Benchmark for beta-cristobalite SiO2 (I-42d)

### Lattice constant a
| source | value | notes |
|---|---|---|
| HSE06 | 5.031 Å | calculated |
| GGA-PBE | 5.042 Å | calculated |
| GGA-PBEsol | 5.002 Å | calculated |
| r²SCAN | 4.962 Å | calculated |
| expt. | 5.07 Å | β-cristobalite |

### Lattice constant c
| source | value | notes |
|---|---|---|
| r²SCAN | 7.325 Å | calculated |
| HSE06 | 7.332 Å | calculated |
| GGA-PBE | 7.383 Å | calculated |
| GGA-PBEsol | 7.352 Å | calculated |
| expt. | 7.17 Å | β-cristobalite |